r2SCAN+rVV10 run on layered hexagonal (held flat) ZnO with Mg on 33.3% of the cation sites, clamped to the wurtzite phase's (0001) plane at -3% biaxial strain, one quasi-random Zn32Mg16O48 cell finished: volume per cation site = 23.39 Å³, c/a ratio = 1.742, mean in-plane stress (positive if tensile) = -13.2 GPa
ωB97X-D3(BJ) run on gaseous As(NMe2), name: (dimethylamido)arsenic (remark: a ground state's spin is unsure) finished: zero-point energy = 2.232 eV
r2SCAN+rVV10 run on one W atom on free-standing graphene with a single C vacancy, at 2% biaxial tension, where it lands finished: Bader charge of W = 1.32 e, Hirshfeld moment of W = 1.49 μB, net spin moment = 2 μB, shortest W-C distance = 1.93 Å
DD-PBE0 on HSE06 geometries run on baddeleyite-type hafnium(IV) oxide, substitutional Ta impurity at the Hf site, charge 0, spin 1/2, about C1 symmetry, nucleus: O with 1 Ta at 2.15 Å and 3 Hf at 2.15 to 2.24 Å, 2.15 Å from the atom with the most spin (remark: the sign means little, as η is near 1) finished: quadrupole coupling eQVzz/h of ¹⁷O = 1.13 MHz
DD-PBE0 on r2SCAN+rVV10 geometries run on Zr-alloyed SrTiO3 perovskite with 1 Zr on the Ti sublattice per 8 formula units, stress-free, space group R3 (remark: not checked against measurements) finished: computed band gap = 3.8 eV
r2SCAN ΔSCF on r2SCAN+rVV10 geometries run on adsorbate-free (111) surface of CoSi2 with Si/Co/Si as its top three atomic layers, C atom (in C2H6ClSi; bonded to 3 H and Si; one of 2 alike) of reacted SiMe2Cl2 (split into C2H6ClSi (on Co) and Cl (on Co and Si)), surface coverage 0.91 nm⁻² (remark: not checked against measurements; other products may be lower) finished: core-level C 1s binding-energy shift (relative to C bonded to 3 H and Si in gaseous SiMe2Cl2, after adding the adsorbate-free surface's work function) = -2.19 eV, initial-state part of the C 1s shift (relative to C bonded to 3 H and Si in gaseous SiMe2Cl2, after adding the adsorbate-free surface's work function) = -0.06 eV, final-state (screening) part of the C 1s shift (relative to C bonded to 3 H and Si in gaseous SiMe2Cl2, after adding the adsorbate-free surface's work function) = -2.13 eV
PBE0-D3(BJ) run on gaseous Ru(CH2CHCHCH2)(CO)3 finished: dipole moment = 2.21 D, HOMO energy = -6.74 eV, computed HOMO-LUMO gap = 5.92 eV, zero-point energy = 300.1 kJ/mol, standard entropy at 298 K = 438 J/(mol K)
HSE run on InGaZnO4 (P2/m), Zn on In's site, with its cations ordered, on the In site with 6 O neighbours at a mean 2.19 Å, net spin 1 μB at charge 0 and 0 μB at charge -1, in a metastable form at charge -1 finished: transition level above valence band (0/-1) = 0.54 eV, transition level below conduction band (0/-1) = 2.48 eV